Computed values

Crystal, Space group, System, Functional, Result
RuW4Ta5, P4/mmm, "(110) surface, d_slab = 9.0 Å", HSE06 hybrid DFT, DOS near EF (about ±0.2 eV) 0.630 states/eV per atom
Ga2In2Se3Te, Pm, -, r2SCAN+D3(BJ), lattice constant a 6.838 angstrom; b lattice parameter 3.967 angstrom; cell length c 16.81 angstrom